Calculated properties

Q: What does r²SCAN with HSE06 band edges give for a substitutional N impurity at the O site (NO) in AlO$_{4}$Ta [I4$_{1}$md] (8b site (0, 0.19, 0.76)) (remark: further charges may be stable)?
A: The number of unpaired spins in charge state 0 is 1 and the number of unpaired spins in charge state -1 is 0.00.

Task: estimate the r²SCAN+rVV10 with HSE06 band edges result for F on Te's site in MgZn2Te3 [Cc] (site 4a at 0.37 0.41 0.11, in the growth that favours it most).
Answer: defect formation enthalpy with the Fermi energy at midgap 1.86 eV

Q: What does r²SCAN give for the (101) surface of Hf4CuP [P4/mcc] (ending in 2 Hf over CuP)?
A: The azimuthally averaged tensile surface stress is 2.3 N/m.

Task: estimate the r²SCAN with HSE06 band edges result for a substitutional Er impurity at the Ba site (ErBa) in Ba$_{4}$Ga$_{2}$O$_{7}$ [P2$_{1}$/c] (crystallographic site 4e at (0.25, 0.21, 0.96), synthesis conditions most favoring the defect).
Answer: defect formation enthalpy with the Fermi energy at midgap 0.15 eV

Task: estimate the r²SCAN result for the (100) surface of BaZn13 [Fm-3c] (ending in half a plane of Ba over 2 Zn).
Answer: Ba surface-atom displacement along the outward normal, referenced to the slab center 0.02 Å

Task: estimate the r²SCAN+rVV10 result for Ge$_{8}$SSe$_{7}$(001) [P-1] (4 Ge termination above Se$_{3}$S).
Answer: Ge surface-atom displacement along the outward normal, referenced to the slab center -0.04 Å

Q: What does r²SCAN+rVV10 give for AgLaSTe(10-14) [R-3m] (AgS termination above LaTe)?
A: The azimuthally averaged tensile surface stress is 1.0 N/m.

Task: estimate the r²SCAN+rVV10 result for AgInSTe(010) [Cc] (InTeS termination above Ag, from the bulk band edges).
Answer: ionization potential 5.50 eV

Q: What does r²SCAN with HSE06 band edges give for a substitutional Bi impurity at the Pb site (BiPb) in B$_{10}$O$_{21}$Pb$_{6}$ [P-1] (Wyckoff site 2i, x = 0.24, y = 0.26, z = 0.06) (remark: further charges may be stable)?
A: The (1+/0) CTL above the VBM is 3.09 eV and the (1+/0) CTL below the CBM is 1.27 eV.

Q: What does r²SCAN+rVV10 with HSE06 band edges give for Mg on Si's site in Ag2MgSiTe4 [I-42m]?
A: The number of unpaired spins in charge state -1 is 1 and the number of unpaired spins in charge state -2 is 0.00.

Task: estimate the r²SCAN with HSE06 band edges result for a missing O atom (VO) in Ag$_{2}$O$_{7}$W$_{2}$ [P-1] (Wyckoff site 2i, x = 0.17, y = 0.51, z = 0.7) (remark: further charges may be stable).
Answer: free-to-bound emission linewidth at 300 K (hole capture in charge state 0) 0.49 eV

Task: estimate the r²SCAN with HSE06 band edges result for a substitutional S impurity at the As site (SAs) in AsBiIr$_{2}$Ti$_{2}$ [Pm] (1b (0.12 0.5 0.88), allowed μ$_{i}$ giving the lowest defect E$_{form}$) (remark: further charges may be stable).
Answer: defect formation enthalpy with the Fermi energy at midgap 2.18 eV